DFT results

rev-vdW-DF2 predicts that the band of the rock of CH3 bonded to In (the higher in wavenumber of 2 such; 2 modes per cell) at the reacting site after the step Hf-O-H* + InMe3 → Hf-O-InMe2* + CH4 (earlier: HfCl4 binds at O-H and loses Cl as HCl, then H2O replaces the grafted group's Cl with OH, releasing HCl (three times)) on low-cristobalite SiO₂(101) (single-silanol coverage: 4.9 nm⁻²) (1.6 nm² cell) (remark: such values missed their lab check in r2SCAN+rVV10; the product may have lower forms) has a harmonic wavenumber (intensity-weighted mean) of 725 cm-1.